DFT results

compound, symmetry, method, remark, volume [A^3/atom]
NbNi5, Cmmm, HSE, -, 11.5
Sb2Te5, C2/m, MACE-MPA-0+D3(BJ) (machine-learned potential), doubtful: it relaxed to a cell whose proportions differ from the given one's by over 8%, 32.7